Formula	Symmetry	Functional	Remark	E_f [eV/atom]	expt.
tetragonal In₃AlSb₄	P4/mmm, #123	MS-B86bl	-	0.0	-
tetragonal Sr₂PtH₄	I4/mmm, #139	RPA@r2SCAN	-	-0.7	-
La6IrO12	R-3	PBEsol	-	-3.0	-
monoclinic C₆F₄S₄	P2₁/c, #14	rVV10	-	-0.3	-
tetragonal CaSeO₄	I4₁/a, #88	SevenNet-l3i5 (machine-learned potential)	-	-1.6	CaSeO4 (phase not stated): formation enthalpy = -1112.1 kJ/mol, or -1.9211 eV/atom (powder, 298 K, solution calorimetry)
triclinic Ga₆PAs₂Sb₃	P1, #1	LDA	doubtful: it includes the strain energy of another functional's geometry	-0.2	-
orthorhombic Ti₅Mg₃	Cmmm, #65	LDA	doubtful: it includes the strain energy of another functional's geometry	0.2	-
monoclinic Si₇C	Pm, #6	PBEsol	-	0.2	-